yttrium oxyiodide (R-3m, no. 166), -2.4% biaxial strain in the (0001) plane
functional: HSE06+D3(BJ)
theoretical smallest valence-to-conduction band gap at the same k-point: 3.174 eV

K2PdH6 (Fm-3m)
functional: HSE06 hybrid DFT
theoretical smallest valence-to-conduction band gap at the same k-point: 4.590 eV
modulus of rigidity (Hill average): 9.14 GPa
aggregate Young's modulus Y (VRH): 23.04 GPa
stiffness matrix element C11: 28.13 GPa
stiffness matrix element C12: 10.01 GPa
stiffness matrix element C44: 9.19 GPa